1. gas-phase reaction Al(C2H5)2(acac) → Al(CH3C(O)CHC(CH2)O)(C2H5) + C2H6, acac: acetylacetonate: PBE0-D3(BJ) magnitude of the transition state's imaginary frequency 1443 cm-1, C-H distance in the transition state (breaking bond) 1.459 Å, Al-C distance in the transition state (breaking bond) 2.152 Å, C-H distance in the transition state (forming bond) 1.462 Å
2. the gas-phase reaction SiH3CH3 → CH4 + SiH2: PBE0-D3(BJ) magnitude of the transition state's imaginary frequency 1224 cm-1, Si-C distance in the transition state (breaking bond) 2.243 Å, Si-H distance in the transition state (breaking bond) 1.511 Å, C-H distance in the transition state (forming bond) 1.517 Å
3. gas-phase reaction SnEtCl3 → SnHCl3 + C2H4: PBE0-D3(BJ) magnitude of the transition state's imaginary frequency 975 cm-1, C-H distance in the transition state (breaking bond) 1.749 Å, Sn-C distance in the transition state (breaking bond) 2.270 Å, Sn-H distance in the transition state (forming bond) 1.825 Å
4. gas-phase reaction TiCp2(OtBu)2 → TiCp2(OH)(OtBu) + Me2C=CH2: PBE0-D3(BJ) magnitude of the transition state's imaginary frequency 1247 cm-1, C-H distance in the transition state (breaking bond) 1.226 Å, O-C distance in the transition state (breaking bond) 2.228 Å, O-H distance in the transition state (forming bond) 1.466 Å
5. gas-phase reaction Ge2H6 + NH3 → GeH2(GeH3)(NH2) + H2: PBE0-D3(BJ) magnitude of the transition state's imaginary frequency 956 cm-1, N-H distance in the transition state (breaking bond) 1.134 Å, Ge-H distance in the transition state (breaking bond) 2.178 Å, H-H distance in the transition state (forming bond) 1.272 Å, Ge-N distance in the transition state (forming bond) 1.996 Å
6. gas-phase reaction Ru(EtCp)Et(CO)2 + NH3 → RuEt(NH2)(CO)2 + EtCpH: PBE0-D3(BJ) magnitude of the transition state's imaginary frequency 421 cm-1, N-H distance in the transition state (breaking bond) 1.615 Å, Ru-C distance in the transition state (breaking bond) 3.188 Å, C-H distance in the transition state (forming bond) 1.192 Å, Ru-N distance in the transition state (forming bond) 2.075 Å
7. the gas-phase reaction Cu(OEt) → Cu(OH) + C2H4: PBE0-D3(BJ) magnitude of the transition state's imaginary frequency 1257 cm-1, C-H distance in the transition state (breaking bond) 1.601 Å, O-C distance in the transition state (breaking bond) 1.519 Å, O-H distance in the transition state (forming bond) 1.114 Å
8. gas-phase reaction SiMe3(NiPr2) → SiMe3(NHiPr) + propene: PBE0-D3(BJ) magnitude of the transition state's imaginary frequency 946 cm-1, C-H distance in the transition state (breaking bond) 1.714 Å, N-C distance in the transition state (breaking bond) 1.633 Å, N-H distance in the transition state (forming bond) 1.130 Å
9. gas-phase reaction Sb(NHMe)3 → SbH(NHMe)2 + HN=CH2: PBE0-D3(BJ) magnitude of the transition state's imaginary frequency 776 cm-1, C-H distance in the transition state (breaking bond) 1.454 Å, Sb-N distance in the transition state (breaking bond) 2.562 Å, Sb-H distance in the transition state (forming bond) 1.941 Å
10. gas-phase reaction Te(NiPr2)2 → Te(NHiPr)(NiPr2) + propene: PBE0-D3(BJ) magnitude of the transition state's imaginary frequency 1122 cm-1, C-H distance in the transition state (breaking bond) 1.679 Å, N-C distance in the transition state (breaking bond) 1.565 Å, N-H distance in the transition state (forming bond) 1.148 Å
11. gas-phase reaction SiH(NMe2)3 + H2O → SiH(NMe2)2(OH) + HNMe2: PBE0-D3(BJ) magnitude of the transition state's imaginary frequency 930 cm-1, O-H distance in the transition state (breaking bond) 1.180 Å, Si-N distance in the transition state (breaking bond) 1.875 Å, N-H distance in the transition state (forming bond) 1.295 Å, Si-O distance in the transition state (forming bond) 2.129 Å
12. gas-phase reaction ZnCl(NMe2) → ZnHCl + MeN=CH2: PBE0-D3(BJ) magnitude of the transition state's imaginary frequency 729 cm-1, C-H distance in the transition state (breaking bond) 1.619 Å, Zn-N distance in the transition state (breaking bond) 2.019 Å, Zn-H distance in the transition state (forming bond) 1.691 Å
13. gas-phase reaction ZrCp(NMe2)3 + HF → ZrCpF(NMe2)2 + HNMe2: PBE0-D3(BJ) magnitude of the transition state's imaginary frequency 184 cm-1, F-H distance in the transition state (breaking bond) 1.115 Å, Zr-N distance in the transition state (breaking bond) 2.217 Å, N-H distance in the transition state (forming bond) 1.301 Å, Zr-F distance in the transition state (forming bond) 3.048 Å
14. the gas-phase reaction Sc(NiPr2)3 → ScH(NiPr2)2 + iPrN=CMe2: PBE0-D3(BJ) magnitude of the transition state's imaginary frequency 142 cm-1, C-H distance in the transition state (breaking bond) 2.153 Å, Sc-N distance in the transition state (breaking bond) 2.275 Å, Sc-H distance in the transition state (forming bond) 1.914 Å
15. the gas-phase reaction SnH3Et → SnH4 + C2H4: PBE0-D3(BJ) magnitude of the transition state's imaginary frequency 1102 cm-1, C-H distance in the transition state (breaking bond) 1.762 Å, Sn-C distance in the transition state (breaking bond) 2.471 Å, Sn-H distance in the transition state (forming bond) 1.925 Å
16. gas-phase reaction Nb(OEt)5 + H2O → Nb(OH)(OEt)4 + EtOH: PBE0-D3(BJ) magnitude of the transition state's imaginary frequency 855 cm-1, O-H distance in the transition state (breaking bond) 1.211 Å, Nb-O distance in the transition state (breaking bond) 2.194 Å, O-H distance in the transition state (forming bond) 1.197 Å, Nb-O distance in the transition state (forming bond) 2.214 Å
17. gas-phase reaction ZnMe(OiPr) → ZnMe(OH) + propene: PBE0-D3(BJ) magnitude of the transition state's imaginary frequency 1712 cm-1, C-H distance in the transition state (breaking bond) 1.488 Å, O-C distance in the transition state (breaking bond) 1.758 Å, O-H distance in the transition state (forming bond) 1.172 Å
18. gas-phase reaction InI3 + HF → InFI2 + HI: ωB97M-V magnitude of the transition state's imaginary frequency 302 cm-1, F-H distance in the transition state (breaking bond) 1.578 Å, In-I distance in the transition state (breaking bond) 3.019 Å, I-H distance in the transition state (forming bond) 1.687 Å, In-F distance in the transition state (forming bond) 2.024 Å
19. gas-phase reaction HCOOH → H2O + CO: PBE0-D3(BJ) magnitude of the transition state's imaginary frequency 1658 cm-1, C-H distance in the transition state (breaking bond) 1.16 Å, C-O distance in the transition state (breaking bond) 1.846 Å, O-H distance in the transition state (forming bond) 1.394 Å
20. the gas-phase reaction Al(dmap)3 + H2O → Al(OH)(dmap)2 + Hdmap, dmap: 1-dimethylamino-2-propoxo: PBE0-D3(BJ) magnitude of the transition state's imaginary frequency 915 cm-1, O-H distance in the transition state (breaking bond) 1.193 Å, Al-O distance in the transition state (breaking bond) 2.026 Å, O-H distance in the transition state (forming bond) 1.214 Å, Al-O distance in the transition state (forming bond) 1.912 Å
21. gas-phase reaction InMe2(dmp) + HF → InMe2F + NMe2Pr, dmp: 3-dimethylaminopropyl: PBE0-D3(BJ) magnitude of the transition state's imaginary frequency 866 cm-1, F-H distance in the transition state (breaking bond) 1.143 Å, In-C distance in the transition state (breaking bond) 2.501 Å, C-H distance in the transition state (forming bond) 1.418 Å, In-F distance in the transition state (forming bond) 2.343 Å
22. gas-phase reaction Co(MeCp)(chd) + NH3 → Co(NH2)(chd) + MeCpH, chd: 1,3-cyclohexadiene: PBE0-D3(BJ) magnitude of the transition state's imaginary frequency 418 cm-1, N-H distance in the transition state (breaking bond) 1.651 Å, Co-C distance in the transition state (breaking bond) 3.043 Å, C-H distance in the transition state (forming bond) 1.193 Å, Co-N distance in the transition state (forming bond) 1.899 Å
23. gas-phase reaction Sn(NMe2)4 + H2O → Sn(NMe2)3(OH) + HNMe2: PBE0-D3(BJ) magnitude of the transition state's imaginary frequency 926 cm-1, O-H distance in the transition state (breaking bond) 1.194 Å, Sn-N distance in the transition state (breaking bond) 2.164 Å, N-H distance in the transition state (forming bond) 1.295 Å, Sn-O distance in the transition state (forming bond) 2.364 Å
24. gas-phase reaction SiH(CH3)3 → Si(CH3)2 + CH4: PBE0-D3(BJ) magnitude of the transition state's imaginary frequency 1212 cm-1, Si-C distance in the transition state (breaking bond) 2.23 Å, Si-H distance in the transition state (breaking bond) 1.523 Å, C-H distance in the transition state (forming bond) 1.485 Å